Compound; Space group; System; Method; Remark; Result
cubic AlNi; Pm-3m, cubic; B(i) diffusion; r²SCAN; "not checked against measurements; one hop wasn't confirmed by a DFT saddle, so a barrier may be higher; a lower path may have been missed"; "3D migration energy barrier Em without zero-point correction 0.25 eV; migration energy for three-dimensional diffusion including zero-point energy 0.22 eV"
cubic Ir; Fm-3m, cubic; H(i) diffusion; r2SCAN+rVV10 on rescaled r2SCAN geometries; the same calculation in r2SCAN missed its lab check on activation energies; "3D migration energy barrier Em without zero-point correction 0.34 eV; 3D diffusion barrier with r2SCAN zero-point correction 0.47 eV"
tetragonal IrO2; P4_2/mnm, tetragonal; H(i) diffusion; r²SCAN; not checked against measurements; "3D migration energy barrier Em without zero-point correction 1.77 eV; migration energy for three-dimensional diffusion including zero-point energy 1.69 eV"
cubic Ni; Fm-3m, cubic; C(i) diffusion, FM spin configuration; PBEsol on rescaled RPBE geometries; the same calculation in RPBE missed its lab check on diffusivities; "3D migration energy barrier Em without zero-point correction 1.79 eV; activation energy for three-dimensional migration including RPBE zero-point energy 1.75 eV"